| compound | symmetry | system | theory | remark | result |
|---|---|---|---|---|---|
| Mg5In2 | C2/m, no. 12 | - | DFT (PBE) | - | electronic density of states near the Fermi level (within about 0.4 eV) 0.356 states/eV per atom |
| MgPdTe4 | P21/c, no. 14 | -0.5% (010) biaxial strain | DFT (PBE) | - | electronic density of states near the Fermi level (within about 0.4 eV) 0.460 states/eV per atom; elastic strain energy 0.283 meV/atom; avg. in-plane stress (+ = tension) -0.366 GPa |
| Fe5Co6Pt | Pmmm, no. 47 | +3.6% shear, axes [100] and [001] | DFT-LDA | - | electronic density of states near the Fermi level (within about 0.4 eV) 1.055 states/eV per atom; DOS spin polarization near EF -36.49 %; maximum local spin moment 2.585 μ_B; elastic strain energy 6.218 meV/atom; shear stress 5.075 GPa |
| Mo3AlC2 MAX phase | - | +1.2% (0001) biaxial strain | r2SCAN+rVV10 | - | electronic density of states near the Fermi level (within about 0.4 eV) 0.705 states/eV per atom |
| GaB5N4P2 | Amm2, no. 38 | - | r2SCAN+D3(BJ) | - | electronic density of states near the Fermi level (within about 0.4 eV) 0.114 states/eV per atom |
| W3ReS4Se4 | P3m1, no. 156 | - | r2SCAN+rVV10 | - | electronic density of states near the Fermi level (within about 0.4 eV) 0.225 states/eV per atom |
| TaNbO4 | P-421m | - | DFT (PBEsol) | - | electronic density of states near the Fermi level (within about 0.4 eV) 0.440 states/eV per atom |
| MnRu2Al | I4/mmm | - | r2SCAN+rVV10 | - | electronic density of states near the Fermi level (within about 0.4 eV) 0.433 states/eV per atom; maximum local spin moment 2.866 μ_B |
| In3N2Sb | P3m1, no. 156 | - | DFT (PBEsol) | - | electronic density of states near the Fermi level (within about 0.4 eV) 0.239 states/eV per atom |
| W2MoN3 | R3, no. 146 | - | DFT (PBE) | - | electronic density of states near the Fermi level (within about 0.4 eV) 0.658 states/eV per atom |
| Chevrel-phase NaMo6Se8 | - | +3% (10-10) biaxial strain | LAK | - | electronic density of states near the Fermi level (within about 0.4 eV) 0.461 states/eV per atom |
| Hf3W5N8 | Pmm2, no. 25 | - | DFT-LDA | - | electronic density of states near the Fermi level (within about 0.4 eV) 0.263 states/eV per atom |
| Hf2S2TeSe | P3m1, no. 156 | +1.2% (0001) biaxial strain | PBE+D3(BJ) | - | electronic density of states near the Fermi level (within about 0.4 eV) 0.145 states/eV per atom; elastic strain energy 2.347 meV/atom; avg. in-plane stress (+ = tension) 1.489 GPa |
| Ti5Ge3 | P63/mcm, no. 193 | - | DFT (PBE) | - | electronic density of states near the Fermi level (within about 0.4 eV) 0.772 states/eV per atom |
| Nb3MoSe8 | Pmm2, no. 25 | -3% (010) biaxial strain | r2SCAN meta-GGA | doubtful: the k-mesh, or the interpolation on it, may be too coarse | electronic density of states near the Fermi level (within about 0.4 eV) 0.596 states/eV per atom |
| Sn3Ge2C9 | R3m, no. 160 | - | rev-vdW-DF2 | - | electronic density of states near the Fermi level (within about 0.4 eV) 0.123 states/eV per atom |
| TiWTaC3 | C2/c, no. 15 | - | DFT (PBEsol) | - | electronic density of states near the Fermi level (within about 0.4 eV) 0.356 states/eV per atom; total energy with respect to the Imm2-ordered phase -0.649 meV/atom |
| HfZr5O6 | P-6, no. 174 | constrained to the HfTi5O6 lattice | DFT (PBEsol) | - | electronic density of states near the Fermi level (within about 0.4 eV) 0.079 states/eV per atom |
| CoNiO2 | P2/m, no. 10 | - | DFT (PBE) | doubtful | electronic density of states near the Fermi level (within about 0.4 eV) 0.831 states/eV per atom |
| Sr2HfRuO6 | P4/mcc, no. 124 | +1.2% (001) biaxial strain | DFT (PBE) | doubtful | electronic density of states near the Fermi level (within about 0.4 eV) 0.278 states/eV per atom; DOS spin polarization near EF -49.98 %; maximum local spin moment 1.396 μ_B; elastic strain energy 3.337 meV/atom |
| PtPdSi2 | Cc, no. 9 | - | DFT-LDA | - | electronic density of states near the Fermi level (within about 0.4 eV) 0.244 states/eV per atom; total energy with respect to the P21/m-ordered phase 2.989 meV/atom |
| Ge2InGa3S8 | C222, no. 21 | - | r2SCAN meta-GGA | - | electronic density of states near the Fermi level (within about 0.4 eV) 0.186 states/eV per atom |
| LaPt2B | P6222 | +4.5% biaxial strain in the (0001) plane | r2SCAN meta-GGA | - | electronic density of states near the Fermi level (within about 0.4 eV) 0.354 states/eV per atom |
| Ba4As3 | I-43d | - | r2SCAN meta-GGA | - | electronic density of states near the Fermi level (within about 0.4 eV) 0.652 states/eV per atom |
| CrTi4NbN6 | P-3m1, no. 164 | uniaxial strain ε = +1% along [0001] | DFT (PBEsol) | doubtful | electronic density of states near the Fermi level (within about 0.4 eV) 0.441 states/eV per atom; maximum local spin moment 2.144 μ_B; elastic strain energy 1.053 meV/atom |
| AlB3N4 | P-6m2 | - | r2SCAN meta-GGA | - | electronic density of states near the Fermi level (within about 0.4 eV) 0.100 states/eV per atom |
| Ca3Zn4As4 | Immm, no. 71 | - | DFT (PBE) | - | electronic density of states near the Fermi level (within about 0.4 eV) 0.190 states/eV per atom |
| ZrTi3Si4 | Cmc21, no. 36 | - | PBEsol+SOC | - | electronic density of states near the Fermi level (within about 0.4 eV) 0.402 states/eV per atom |
| ScBP2 | P3m1, no. 156 | - | PBE+D3(BJ) | - | electronic density of states near the Fermi level (within about 0.4 eV) 0.416 states/eV per atom |
| Al2B4N5Sb | Amm2 | - | r2SCAN+rVV10 | - | electronic density of states near the Fermi level (within about 0.4 eV) 0.141 states/eV per atom |
| V6As5P | P-62m, no. 189 | - | DFT (PBE) | - | electronic density of states near the Fermi level (within about 0.4 eV) 0.703 states/eV per atom |
| La5Si5I3 | C2/m, no. 12 | -3% (001) biaxial strain | r2SCAN meta-GGA | - | electronic density of states near the Fermi level (within about 0.4 eV) 0.329 states/eV per atom |